Calculated properties

r2SCAN+U predicts that a (100) slab of Sr2MnGe2O7 (P-42_1m) (terminated by O over Sr, from the bulk band edges) has a conduction band minimum below the vacuum level of 3.35 eV.
r²SCAN gives the (011) surface of Hf2N2S (Immm) (ending in N over Hf, from the bulk band edges) a conduction band minimum below the vacuum level of 3.01 eV.
r²SCAN gives a (100) slab of NaBC4O8 (Cmcm) (terminated by O over O and C, from the bulk band edges) a conduction band minimum below the vacuum level of 3.97 eV.
r²SCAN gives a (102) slab of Sr3Sc2O5Te (P4/mmm) (terminated by half a layer of Sr over O, from the bulk band edges) a conduction band minimum below the vacuum level of 0.62 eV.
r²SCAN gives a (001) slab of monoclinic Y2WO6 (terminated by half a layer of Y over 2 O, from the bulk band edges) a conduction band minimum below the vacuum level of 2.62 eV.
r²SCAN gives the (201) surface of Gd2Mo3O12 (P-421m) (ending in O (out of 3 O) over O, O, Gd, 2 O (out of 3 O) and O, from the bulk band edges) a conduction band minimum below the vacuum level of 4.02 eV.
r2SCAN+rVV10 predicts that a (11-20) slab of In7Se10 (R32) (terminated by 2 Se over 2 In, from the bulk band edges) has a conduction band minimum below the vacuum level of 4.83 eV.
r2SCAN+rVV10 predicts that a (001) slab of BeSnSb2 (I-42d) (terminated by half a layer of Sb over BeSn, from the bulk band edges) has a conduction band minimum below the vacuum level of 4.54 eV.
r²SCAN gives a (100) slab of double perovskite Ba2ZnWO6 (terminated by ZnWO4 over O, from the bulk band edges) a conduction band minimum below the vacuum level of 3.59 eV.
HSE predicts that a (111) slab of cordierite (Mg2Al4Si5O18) (terminated by half a layer of O over O, from the bulk band edges) has a conduction band minimum below the vacuum level of 2.37 eV.
HSE predicts that a (10-11) slab of Ca2MgO3 (P-3m1) (terminated by half a layer of Ca over O and Mg, from the bulk band edges) has a conduction band minimum below the vacuum level of -1.34 eV.
r²SCAN gives a (001) slab of Ti2Ni2GaSb (I-42d) (terminated by 2 Ni over Ti, from the bulk band edges) a conduction band minimum below the vacuum level of 3.93 eV.